{"formula": "ZrPd6Au2", "sg": "C2/m", "case": "neutral Pd vacancy (next to 3 Au and 9 Pd), 36-atom cell, from the pure elements", "xc": "DFT-PBEsol", "E_form [eV]": 1.6}
{"formula": "SnGe11Si4", "sg": "P1", "case": "neutral Si vacancy (site 1 of 4), 32-atom cell, from the pure elements", "xc": "DFT-PBEsol", "E_form [eV]": 2.4}
{"formula": "Ag2HgSnTe4", "sg": "I-42m", "case": "neutral tellurium vacancy, 32-atom supercell, referenced to the pure elements", "xc": "optB86b-vdW", "remark": "doubtful: it includes the strain energy of another functional's geometry", "E_form [eV]": 1.0}
{"formula": "K3ZrTa2O9", "sg": "P-3m1", "case": "neutral oxygen vacancy (next to 2 Ta), 30-atom supercell, referenced to the pure elements", "xc": "MACE-MPA-0 (machine-learned potential)", "E_form [eV]": 1.1}
{"formula": "IrPtGe2", "sg": "P21/m", "case": "neutral Pt vacancy, 32-atom cell, from the pure elements", "xc": "DFT-r2SCAN", "E_form [eV]": 1.7}
{"formula": "CoZnSnO4", "sg": "Imma", "case": "neutral zinc vacancy, 28-atom supercell, referenced to the pure elements", "xc": "DFT-r2SCAN", "E_form [eV]": 3.9}
{"formula": "ThP2S6", "sg": "P42/m", "case": "neutral P vacancy, 36-atom cell, from the pure elements", "xc": "DFT-PBEsol", "E_form [eV]": 3.0}
{"formula": "Pd5Au2Zn2", "sg": "C2/m", "case": "neutral zinc vacancy, 36-atom supercell, referenced to the pure elements", "xc": "DFT-r2SCAN", "E_form [eV]": 2.1}
{"formula": "weberite Na2NiCrF7", "case": "neutral fluorine vacancy (next to 1 Cr), 44-atom supercell, referenced to the pure elements", "xc": "r²SCAN+rVV10", "remark": "not the ground state; doubtful: it includes the strain energy of another functional's geometry", "E_form [eV]": 5.5}
{"formula": "Ga6PSb5", "sg": "Pmm2", "case": "neutral interstitial antimony, 24-atom supercell, referenced to the pure elements", "xc": "DFT (LDA)", "remark": "doubtful: it includes the strain energy of another functional's geometry", "E_form [eV]": 2.6}
{"formula": "In3AlAsSb3", "sg": "C2", "case": "neutral Al interstitial, 48-atom cell, from the pure elements", "xc": "PET-OMAD-S (machine-learned potential)", "E_form [eV]": 1.2}
{"formula": "Zr3CoSi3", "sg": "C2/m", "case": "neutral zirconium vacancy (10-fold site), 42-atom supercell, referenced to the pure elements", "xc": "PET-OMAD-S (machine-learned potential)", "E_form [eV]": 3.7}
{"formula": "Sr3Al11", "sg": "Immm", "case": "neutral Al vacancy (5-fold site), 42-atom cell, Al-rich", "xc": "BEEF-vdW", "remark": "doubtful: it includes the strain energy of another functional's geometry", "E_form [eV]": 0.9}
{"formula": "FePtNi", "sg": "P4mm", "case": "neutral platinum-on-iron antisite (14-fold site), 24-atom supercell, referenced to the pure elements", "xc": "DFT-PBEsol", "E_form [eV]": 0.0}
{"formula": "AgCu4AuSn2", "sg": "Amm2", "case": "neutral tin-on-copper antisite (site 1 of 2), 32-atom supercell, referenced to the pure elements", "xc": "MACE-MPA-0 (machine-learned potential)", "E_form [eV]": 1.0}
{"formula": "Sc2GeTe", "sg": "R-3m", "case": "neutral scandium-on-germanium antisite, 28-atom supercell, referenced to the pure elements", "xc": "DFT-PBEsol", "E_form [eV]": 3.7}
{"formula": "LiBH4", "sg": "Ama2", "case": "neutral Cu interstitial, 48-atom cell, from the pure elements", "xc": "DFT (LDA)", "remark": "doubtful: it includes the strain energy of another functional's geometry", "E_form [eV]": 2.7}
{"formula": "Al4Hf2ZrC6", "sg": "R3m", "case": "neutral Zr-on-Hf antisite (site 1 of 2), 52-atom cell, from the pure elements", "xc": "DFT-PBEsol", "E_form [eV]": 0.1}
{"formula": "Zr3Ni4Sb2As2", "sg": "Fmm2", "case": "neutral antimony vacancy, 33-atom supercell, referenced to the pure elements", "xc": "DFT-PBEsol", "remark": "doubtful: it relaxed to a cell whose proportions differ from the given one's by over 8%", "E_form [eV]": 4.4}
{"formula": "Sn3Ge2Si2", "sg": "P1", "case": "neutral Ge-on-Sn antisite (next to 3 Ge and 1 Sn), 28-atom cell, from the pure elements", "xc": "DFT-HSE06", "remark": "doubtful: it includes the strain energy of another functional's geometry", "E_form [eV]": 0.0}
{"formula": "Ru3CoAl4", "sg": "P4/mmm", "case": "neutral Ru vacancy (8-fold site), 32-atom cell, from the pure elements", "xc": "DFT-r2SCAN", "E_form [eV]": 1.5}
{"formula": "IrAg8", "sg": "I4/mmm", "case": "neutral silver vacancy (next to 11 Ag and 1 Ir), 27-atom supercell, Ir-rich conditions", "xc": "DFT-r2SCAN", "E_form [eV]": 1.3}
{"formula": "TaWRu6", "sg": "P4/mmm", "case": "neutral boron interstitial, 32-atom supercell, referenced to the pure elements", "xc": "DFT-PBEsol", "E_form [eV]": -1.2}
{"formula": "Zr4ZnN3", "sg": "P63/mmc", "case": "neutral interstitial zinc, 48-atom supercell, referenced to the pure elements", "xc": "DFT-r2SCAN", "E_form [eV]": -1.2}
{"formula": "Ti12ZnGa3", "sg": "P4/mmm", "case": "neutral zinc-on-titanium antisite (site 2 of 5), 32-atom supercell, referenced to the pure elements", "xc": "vdW-DF-cx", "remark": "doubtful: it includes the strain energy of another functional's geometry", "E_form [eV]": -0.2}
{"formula": "SnGe3Te4", "sg": "Pm", "case": "neutral Sn-on-Te antisite (site 4 of 4), 32-atom cell, from the pure elements", "xc": "SCAN+rVV10", "remark": "doubtful: it includes the strain energy of another functional's geometry", "E_form [eV]": 1.3}
{"formula": "Ca4LaSe5", "sg": "I4/mmm", "case": "neutral selenium vacancy (next to 6 Ca), 30-atom supercell, referenced to the pure elements", "xc": "DFT-r2SCAN", "E_form [eV]": 5.2}
{"formula": "TiTaFeCo", "sg": "F-43m", "case": "neutral Ta-on-Co antisite, 32-atom cell, from the pure elements", "xc": "r²SCAN+rVV10", "remark": "doubtful: it includes the strain energy of another functional's geometry", "E_form [eV]": 1.5}
{"formula": "W2MoAl3N6", "sg": "P3m1", "case": "neutral aluminum vacancy (site 2 of 3), 48-atom supercell, referenced to the pure elements", "xc": "DFT-r2SCAN", "E_form [eV]": 6.8}
{"formula": "MoNiCu", "sg": "P-6m2", "case": "neutral molybdenum-on-copper antisite, 36-atom supercell, referenced to the pure elements", "xc": "DFT (LDA)", "remark": "doubtful: it includes the strain energy of another functional's geometry", "E_form [eV]": 1.2}
{"formula": "Ba2CaAu3Sn4", "sg": "P-4m2", "case": "neutral calcium-on-barium antisite, 30-atom supercell, referenced to the pure elements", "xc": "WC", "remark": "doubtful: it includes the strain energy of another functional's geometry", "E_form [eV]": 0.9}
{"formula": "Zr3In", "sg": "I4/mmm", "case": "neutral indium-on-zirconium antisite (site 1 of 2), 36-atom supercell, Zr-rich conditions", "xc": "DFT-r2SCAN", "E_form [eV]": 1.0}